First-principles data

Formula  Functional  Remark  Valence offset (film less substrate) [eV]  Conduction offset (film less substrate) [eV]
TlErS₂(0001)/Pb₃O₄(110) junction  r2SCAN+rVV10 with HSE06 band edges  4f levels left out  1.46  1.53
Ia-3 La2O3(110) on Fd-3m ZnGa2O4(110)  r2SCAN+rVV10 with HSE06 band edges  -  1.14  1.63
hexagonal BN(0001)/Ba₂SnO₄(001) junction  r2SCAN+rVV10 with HSE06 band edges  -  -1.44  -0.344
MgSiN₂(010)/Sr₂Sn(100) junction  r2SCAN+rVV10 with HSE06 band edges  -  -3.77  1.29
P42/mnm MnO2(110) on P42/mnm TiO2(110), fit 2  r2SCAN+rVV10 with HSE06 band edges  -  0.259  -1.34
F-43m LiZnN(110) on P42/mnm GeO2(110), fit 2  r2SCAN+rVV10 with HSE06 band edges  -  3.44  1.59
AgAlO₂(101̄0)/BaSnO₃(100) junction, lattice match 2  r2SCAN+rVV10 with HSE06 band edges  -  0.687  0.979
Pnma SrH2(100) on Fd-3m Ge(111)  r2SCAN+rVV10 with HSE06 band edges  -  -2.08  1.46
InP(110)/c-BN(110) junction  r2SCAN+rVV10 with HSE06 band edges  -  1.78  -2.63
R-3m RbErO2(10-14) on I41/amd TiO2(101)  r2SCAN+rVV10 with HSE06 band edges  4f levels left out  1.72  3.22
SrZn₂P₂(0001)/CdAs₂O₆(101̄0) junction  r2SCAN+rVV10 with HSE06 band edges  -  4.08  1.31
BeTe(100)/BaSnO₃(100) junction, lattice match 3  r2SCAN+rVV10 with HSE06 band edges  -  2.96  2.76